{"compound": "In₄AsP₃", "space_group": "P4̄3m, No. 215", "system": "vacant P site (Vac_P)", "method": "r2SCAN+rVV10 with HSE06 band edges", "luminescence band width at room temperature for capture of a hole by the defect with charge -1 [eV]": 0.25}
{"compound": "ZnSc₂O₄", "space_group": "Fd3̄m, No. 227", "system": "Dy replacing Sc (Dy_Sc)", "method": "r2SCAN with HSE06 band edges", "PL band width W(300 K) for electron capture by the +1 state [eV]": 0.55}
{"compound": "MgCd2Se2S", "space_group": "Cmc21", "system": "Mg vacancy", "method": "r2SCAN+rVV10 with HSE06 band edges", "PL band width W(300 K) for electron capture by the -1 state [eV]": 0.37}
{"compound": "ceria (cerium dioxide)", "system": "Fe in an interstitial position (Feᵢ)", "method": "r2SCAN with HSE06 band edges", "remark": "further charges may be stable", "luminescence band width at room temperature for capture of a hole by the defect with charge +1 [eV]": 0.41}
{"compound": "zinc-blende ZnSe", "space_group": "F-43m", "system": "interstitial Ti", "method": "r2SCAN with HSE06 band edges", "remark": "further charges may be stable", "luminescence band width at room temperature for capture of a hole by the defect with charge +1 [eV]": 0.29}
{"compound": "WZ aluminum arsenide", "system": "Si replacing Al (Si_Al)", "method": "r2SCAN with HSE06 band edges", "luminescence band width at room temperature for capture of a hole by the defect with charge 0 [eV]": 0.22}
{"compound": "orthorhombic tin monoselenide", "space_group": "Pnma, No. 62", "system": "In replacing Sn (In_Sn)", "method": "r2SCAN+rVV10 with HSE06 band edges", "PL band width W(300 K) for electron capture by the 0 state [eV]": 0.27}
{"compound": "Ba₅SnTe₆", "space_group": "C2/m, No. 12", "system": "In replacing Sn (In_Sn)", "method": "r2SCAN+rVV10 with HSE06 band edges", "PL band width W(300 K) for electron capture by the 0 state [eV]": 0.35}
{"compound": "BaZn₂Si₂O₇", "space_group": "Cmcm, No. 63", "system": "Ni replacing Zn (Ni_Zn)", "method": "r2SCAN with HSE06 band edges", "PL band width W(300 K) for electron capture by the +1 state [eV]": 0.79}
{"compound": "YSc₃O₆", "space_group": "Ia3̄, No. 206", "system": "Zr replacing Y (Zr_Y)", "method": "r2SCAN with HSE06 band edges", "luminescence band width at room temperature for capture of a hole by the defect with charge 0 [eV]": 0.64}
{"compound": "Hg2As3Br", "space_group": "C2/c", "system": "O on Br's site", "method": "r2SCAN+rVV10 with HSE06 band edges", "luminescence band width at room temperature for capture of a hole by the defect with charge -1 [eV]": 0.28}
{"compound": "HfO₂ (hafnia)", "space_group": "Pca2₁, No. 29", "system": "N in an interstitial position (Nᵢ)", "method": "r2SCAN with HSE06 band edges", "remark": "further charges may be stable", "PL band width W(300 K) for electron capture by the 0 state [eV]": 0.77}
{"compound": "2H-tin disulfide", "system": "antisite S on the Sn sublattice (S_Sn)", "method": "DD-RSH-CAM", "remark": "further charges may be stable", "PL band width W(300 K) for electron capture by the +1 state [eV]": 0.36}
{"compound": "wurtzite-derived magnesium germanium nitride", "system": "vacant N site (Vac_N), Wyckoff position 4a (0.1, 0.14, 0.41)", "method": "r2SCAN with HSE06 band edges", "luminescence band width at room temperature for capture of a hole by the defect with charge 0 [eV]": 0.51}
{"compound": "r-boron monosulfide", "space_group": "R3̄m, No. 166", "system": "P replacing S (P_S)", "method": "r2SCAN+rVV10 with HSE06 band edges", "PL band width W(300 K) for electron capture by the 0 state [eV]": 0.31}
{"compound": "Na₅Pr₄Si₄O₁₆F", "space_group": "I4̄, No. 82", "system": "S replacing F (S_F)", "method": "r2SCAN with HSE06 band edges", "remark": "further charges may be stable", "PL band width W(300 K) for electron capture by the 0 state [eV]": 0.72}
{"compound": "Ba₂WO₃F₄", "space_group": "Cc, No. 9", "system": "La replacing Ba (La_Ba), Wyckoff position 4a (0, 0.12, 0)", "method": "r2SCAN with HSE06 band edges", "remark": "further charges may be stable", "luminescence band width at room temperature for capture of a hole by the defect with charge 0 [eV]": 0.72}
{"compound": "δ-germanium disulfide", "system": "vacant S site (Vac_S), on the 16d position, fractional coordinates 0, 0.25, 0.01", "method": "r2SCAN+rVV10 with HSE06 band edges", "remark": "further charges may be stable", "luminescence band width at room temperature for capture of a hole by the defect with charge -1 [eV]": 0.38}
{"compound": "InGaS₃", "space_group": "Cmc2₁, No. 36", "system": "antisite Ga on the In sublattice (Ga_In)", "method": "r2SCAN+rVV10 with HSE06 band edges", "PL band width W(300 K) for electron capture by the +1 state [eV]": 0.42}
{"compound": "Sr₃WO₆ (tristrontium tungstate)", "space_group": "R3̄, No. 148", "system": "Nd replacing Sr (Nd_Sr)", "method": "r2SCAN with HSE06 band edges", "remark": "further charges may be stable", "luminescence band width at room temperature for capture of a hole by the defect with charge 0 [eV]": 0.67}
{"compound": "RbBS₃", "space_group": "P2₁/c, No. 14", "system": "As replacing S (As_S), atomic position 4e: 0.43, 0.68, 0.67", "method": "r2SCAN with HSE06 band edges", "PL band width W(300 K) for electron capture by the 0 state [eV]": 0.58}
{"compound": "Mg2ZnSe2S", "space_group": "Cmc21", "system": "Li on Zn's site", "method": "r2SCAN with HSE06 band edges", "remark": "further charges may be stable", "PL band width W(300 K) for electron capture by the 0 state [eV]": 0.47}
{"compound": "MgB12C2", "space_group": "Imma", "system": "C vacancy", "method": "r2SCAN with HSE06 band edges", "remark": "further charges may be stable", "luminescence band width at room temperature for capture of a hole by the defect with charge -1 [eV]": 0.38}
{"compound": "ferroelectric orthorhombic zirconium dioxide", "system": "Cr replacing Zr (Cr_Zr)", "method": "r2SCAN with HSE06 band edges", "PL band width W(300 K) for electron capture by the 0 state [eV]": 0.72}
{"compound": "Ba2HfO4", "space_group": "I4/mmm", "system": "O vacancy, site 4e at 0 0 0.16", "method": "r2SCAN with HSE06 band edges", "remark": "further charges may be stable", "luminescence band width at room temperature for capture of a hole by the defect with charge +1 [eV]": 0.51}
{"compound": "La₃ONS₂", "space_group": "C2/m, No. 12", "system": "antisite S on the O sublattice (S_O)", "method": "r2SCAN with HSE06 band edges", "PL band width W(300 K) for electron capture by the +1 state [eV]": 0.36}
{"compound": "alpha-aluminum oxide", "space_group": "R3̄c, No. 167", "system": "Cu in an interstitial position (Cuᵢ)", "method": "HSE06", "PL band width W(300 K) for electron capture by the +2 state [eV]": 0.89}
{"compound": "AgAuF₄ (silver tetrafluoroaurate)", "space_group": "I4/mcm, No. 140", "system": "vacant Ag site (Vac_Ag)", "method": "r2SCAN with HSE06 band edges", "remark": "further charges may be stable", "PL band width W(300 K) for electron capture by the 0 state [eV]": 0.33}
{"compound": "olivine-type Mg₂GeS₄", "system": "F replacing S (F_S), on the 8d position, fractional coordinates 0.17, 0.52, 0.25", "method": "r2SCAN with HSE06 band edges", "remark": "further charges may be stable", "luminescence band width at room temperature for capture of a hole by the defect with charge -1 [eV]": 0.53}
{"compound": "alpha-calcium fluoride", "system": "Cu in an interstitial position (Cuᵢ)", "method": "HSE06", "PL band width W(300 K) for electron capture by the +2 state [eV]": 0.92}
{"compound": "alpha-magnesium orthogermanate", "system": "Li replacing Mg (Li_Mg), Wyckoff position 4a (0, 0, 0)", "method": "r2SCAN with HSE06 band edges", "remark": "further charges may be stable", "PL band width W(300 K) for electron capture by the 0 state [eV]": 0.72}
{"compound": "argutite (germania)", "system": "C replacing O (C_O)", "method": "DD-RSH-CAM", "remark": "further charges may be stable", "luminescence band width at room temperature for capture of a hole by the defect with charge -1 [eV]": 0.68}